Simulation summary

Calculations on IrCr (Cmmm, No. 65) with r²SCAN yield a lattice constant a of 5.691 Å, a lattice constant b of 6.708 Å, a lattice constant c of 2.692 Å, a density of 15.78 g/cm³, a mean distance to the nearest neighbour of 2.404 Å and a shortest distance between two atoms of 2.201 Å.
Calculations on tantalum on the titanium site in A15 PdTi<sub>3</sub> (1 out of 24) with r²SCAN yield a density of states within about 0.4 eV of the Fermi level of 1.194 states/eV per atom.
Calculations on sulfur on the chlorine site (2-fold site) in ICl (iodine(I) chloride) (Cm, No. 8) (1 out of 16) with r²SCAN (remark: doubtful: it includes the strain energy of another functional's geometry) yield a substitution energy of 1.34 eV.
With r2SCAN+D3(BJ), we obtain for a freestanding sheet of AsP (P3m1, No. 156) (N = 4 layers) (remark: doubtful: the smearing may have much effect on the result) an ionization potential of 5.58 eV.
With rev-vdW-DF2, we obtain for a Ni<sub>2</sub>YbGe<sub>2</sub>(100) slab (I4/mmm, No. 139) (6.0 Å thick film) (remark: doubtful) a density of states within about 0.2 eV of the Fermi level of 0.613 states/eV per atom.
With HSE06, we obtain for Ni substituting for Au in CaAu2Al (P63/mmc) (25% Ni) a density of states within about 0.4 eV of the Fermi level of 0.386 states/eV per atom.
Calculations on a sheet of NaAlP2Se6 (C2) (2 layers) with HSE06+D3 yield a computed smallest direct gap of 3.148 eV.
Calculations on InZn<sub>3</sub>Pt<sub>4</sub>Sr<sub>2</sub> (P-4m2, No. 115) with rMS-RPBEl yield a density of states within about 0.4 eV of the Fermi level of 0.348 states/eV per atom.
With vdW-DF-cx, we obtain for a neutral Pt vacancy (next to 12 Pt) in Pt7Al (Fm-3m) (32-atom cell, Al-rich) (remark: doubtful: it includes the strain energy of another functional's geometry) a formation energy of 1.43 eV.
Calculations on Ba6Au3AsP2 (Immm) with PET-OMat-S+D3(BJ) (machine-learned potential) yield a transverse speed of sound in a polycrystal of 1.746 km/s and an elastic Debye temperature of 185.3 K.
Calculations on a Pt<sub>8</sub>Cr<sub>2</sub>V(001) slab (Immm, No. 71) (5.8 Å thick film) with r²SCAN yield a work function of 5.01 eV.
With r²SCAN, we obtain for PbSn<sub>2</sub>Sr<sub>3</sub>Ba<sub>3</sub>Ge<sub>3</sub> (C2, No. 5) a mean distance from Sn to its 2 nearest neighbours of 2.812 Å and a mean distance from Pb to its 2 nearest neighbours of 2.894 Å.